r²SCAN+rVV10 run on 46Al2O3-23.4HfO2-23.4ZrO2-7.3SiO2 glass (mol%) (remark: a learned potential made the glass; this method failed its lab check; its conductivities tend to be low) finished: Allen-Feldman thermal conductivity (600 K) = 1.29 W/(m K)
r²SCAN+rVV10 run on 62HfO2·38TiO2 glass (remark: a learned potential made the glass) finished: harmonic heat capacity (100 K) = 0.137 J/(g K), harmonic heat capacity (150 K) = 0.210 J/(g K), harmonic heat capacity (200 K) = 0.269 J/(g K), harmonic heat capacity (250 K) = 0.313 J/(g K), harmonic heat capacity (300 K) = 0.346 J/(g K), harmonic heat capacity (400 K) = 0.388 J/(g K)
r²SCAN run on non-crystalline Fe52P25Co23 (remark: a learned potential made the glass) finished: density = 7.30 g/cm³
r²SCAN+rVV10 run on 85.2In2O3·14.8ZnO glass (remark: a learned potential made the glass) finished: electronic dielectric constant = 4.58, static dielectric constant = 16.9
r²SCAN+rVV10 run on 63.4TiO2-24.2Nb2O5-12.4SiO2 glass (mol%) (remark: a learned potential made the glass) finished: density = 3.934 g/cm³, Young's modulus = 84.935 GPa, mean coordination of the cations = 5.324, mean bond length = 1.915 Å, formation energy = -3.055 eV/atom
r²SCAN+rVV10 run on 28.5Ga2O3·25.4In2O3·46.2SnO2 glass (remark: a learned potential made the glass) finished: density = 6.207 g/cm³, Young's modulus = 115.843 GPa, mean coordination of the cations = 5.318, mean bond length = 2.043 Å, formation energy = -1.847 eV/atom
r²SCAN+rVV10 run on 97.4ZrO2-2.6La2O3 glass (mol%) (remark: a learned potential made the glass) finished: density = 5.569 g/cm³, Young's modulus = 135.945 GPa, mean coordination of the cations = 6.640, mean bond length = 2.158 Å, formation energy = -3.671 eV/atom
HSE06 run on amorphous ZrO2, Zn on Zr's site (remark: this method failed its lab check; a learned potential made the glass) finished: standard deviation over sites of the transition level above valence band (0/-1) = 0.27 eV, standard deviation over sites of the transition level above valence band (-1/-2) = 0.28 eV, standard deviation over sites of the transition level above valence band (0/-2) = 0.24 eV